Ga$_3$Zn$_3$Pd$_2$Rh [P$\bar{6}$2m, no. 189]
functional: r2SCAN
size of the Ga NMR quadrupolar coupling C$_Q$: 29.3 MHz
Ga NQR frequency ν$_{NQR}$ (highest line): 15.0 MHz

trirutile MgSb$_2$O$_6$
functional: r2SCAN
size of the Sb NMR quadrupolar coupling C$_Q$: 57.6 MHz
Sb NQR frequency ν$_{NQR}$ (highest line): 17.1 MHz

WRhZn [P4/nmm]
functional: r2SCAN
size of the Zn NMR quadrupolar coupling C$_Q$: 3.64 MHz
Zn NQR frequency ν$_{NQR}$ (highest line): 1.09 MHz

RuOCl2 [Immm]
functional: r2SCAN+rVV10
size of the O NMR quadrupolar coupling C$_Q$: 1.86 MHz
O NQR frequency ν$_{NQR}$ (highest line): 0.559 MHz
principal component of the electric field gradient at the chlorine site: -20.0 ×10²¹ V/m²
η$_Q$(Cl): 0.36
size of the Cl NMR quadrupolar coupling C$_Q$: 39.5 MHz
Cl NQR frequency ν$_{NQR}$ (highest line): 20.2 MHz

CoCaF$_4$ [I4$_1$/a, no. 88]
functional: r2SCAN+U
size of the Co NMR quadrupolar coupling C$_Q$: 21.0 MHz
Co NQR frequency ν$_{NQR}$ (highest line): 4.51 MHz
principal component of the electric field gradient at the fluorine site: 5.46 ×10²¹ V/m²
η$_Q$(F): 0.08

Sr$_4$N$_2$S [Cmcm, no. 63]
functional: r2SCAN
size of the S NMR quadrupolar coupling C$_Q$: 4.47 MHz
S NQR frequency ν$_{NQR}$ (highest line): 2.40 MHz

C$_{13}$H$_{12}$ClCuN$_9$S [Cmc2$_1$, no. 36]
functional: r2SCAN+rVV10
size of the S NMR quadrupolar coupling C$_Q$: 36.1 MHz
S NQR frequency ν$_{NQR}$ (highest line): 18.0 MHz
principal component of the electric field gradient at the chlorine site: -4.03 ×10²¹ V/m²
η$_Q$(Cl): 0.34
size of the Cl NMR quadrupolar coupling C$_Q$: 7.96 MHz
Cl NQR frequency ν$_{NQR}$ (highest line): 4.06 MHz

Ru$_5$Sc$_2$GeSi$_2$ [P4/mbm, no. 127]
functional: r2SCAN
size of the Ge NMR quadrupolar coupling C$_Q$: 36.9 MHz
Ge NQR frequency ν$_{NQR}$ (highest line): 6.16 MHz
principal component of the electric field gradient at the silicon site: -0.53 ×10²¹ V/m²
η$_Q$(Si): 0.62

Pd$_4$Ba$_2$GeSb$_3$ [P$\bar{4}$m2, no. 115]
functional: r2SCAN
size of the Ge NMR quadrupolar coupling C$_Q$: 54.5 MHz
Ge NQR frequency ν$_{NQR}$ (highest line): 9.09 MHz

GdVO4 [I41/a]
functional: r2SCAN
size of the V NMR quadrupolar coupling C$_Q$: 5.83 MHz
V NQR frequency ν$_{NQR}$ (highest line): 1.25 MHz
principal component of the electric field gradient at the oxygen site: 2.99 ×10²¹ V/m²
η$_Q$(O): 0.60
size of the O NMR quadrupolar coupling C$_Q$: 1.85 MHz
O NQR frequency ν$_{NQR}$ (highest line): 0.523 MHz

CuPdNi$_4$ [C2/m, no. 12]
functional: r2SCAN
size of the Cu NMR quadrupolar coupling C$_Q$: 5.84 MHz
Cu NQR frequency ν$_{NQR}$ (highest line): 2.95 MHz

In$_2$Pd$_3$Ti [P4/mmm, no. 123]
functional: r2SCAN
size of the In NMR quadrupolar coupling C$_Q$: 124 MHz
In NQR frequency ν$_{NQR}$ (highest line): 20.7 MHz

KBrF2 [R-3m]
functional: r2SCAN
size of the Br NMR quadrupolar coupling C$_Q$: 1125 MHz
Br NQR frequency ν$_{NQR}$ (highest line): 563 MHz
principal component of the electric field gradient at the fluorine site: 19.3 ×10²¹ V/m²
η$_Q$(F): 0.00

KMgScS3 [P21/m]
functional: r2SCAN+rVV10
size of the Mg NMR quadrupolar coupling C$_Q$: 4.94 MHz
Mg NQR frequency ν$_{NQR}$ (highest line): 1.42 MHz
principal component of the electric field gradient at the scandium site: 1.66 ×10²¹ V/m²
η$_Q$(Sc): 0.73
size of the Sc NMR quadrupolar coupling C$_Q$: 8.84 MHz
Sc NQR frequency ν$_{NQR}$ (highest line): 1.79 MHz

CdCaK$_2$Sb$_2$ [P$\bar{4}$m2, no. 115]
functional: r2SCAN+rVV10
size of the Ca NMR quadrupolar coupling C$_Q$: 0.112 MHz
Ca NQR frequency ν$_{NQR}$ (highest line): 0.024 MHz
principal component of the electric field gradient at the cadmium site: 2.93 ×10²¹ V/m²
η$_Q$(Cd): 0.00
principal component of the electric field gradient at the antimony site: -26.2 ×10²¹ V/m²
η$_Q$(Sb): 0.69

Al$_2$RuSc$_5$ [Pbam, no. 55]
functional: r2SCAN
size of the Al NMR quadrupolar coupling C$_Q$: 6.72 MHz
Al NQR frequency ν$_{NQR}$ (highest line): 2.00 MHz